* KBa4B3N6 [Im-3m]: r²SCAN CBM effective mass 0.43 m₀
* CdHg2STe2 [Cmc21, No. 36]: r2SCAN+rVV10 CBM effective mass 0.04 m₀
* RbK2VBr6 [R3]: r2SCAN+U+rVV10 CBM effective mass 16.00 m₀
* C16H18FNO2 [C2]: r2SCAN+rVV10 CBM effective mass 16.00 m₀